Calculated properties

formula, space group, case, method, calculated smallest direct gap [eV], measured
tetragonal HfSnSi₂O₈, I-4m2, under biaxial strain of +2% in the (110) plane, PBE, 2.402, -
zinc-blende ZnS, F-43m, -, PBE0@PBE, 3.900, "band gap = 3.68 eV (zincblende, 300 K)"